r²SCAN predicts that FeAs4 [C2221] has an electron effective mass of 1.10 m0.